formula, space group, system, theory, remark, principal titanium-47 hyperfine parameter closest to zero [MHz], ⁴⁷Ti principal hyperfine coupling constant (intermediate in magnitude) [MHz], ⁴⁷Ti hyperfine matrix eigenvalue with the largest absolute value [MHz], core-polarization contribution to the ⁴⁷Ti isotropic hyperfine coupling [MHz]
rutile titanium dioxide, #136, "V_O defect, charge +1, spin 1/2, about Cs symmetry, nucleus: Ti with 6 O at 1.99 to 2.05 Å, with the most spin", HSE06, "hardly checked against measurements for such a metal; the defect's images may have set the spin's place; much of the isotropic part may be the PAW potential's error; its structure isn't quite that of the measured centre; the orbital term is left out, and may be large", 11.4, 21.3, 54.9, 46.1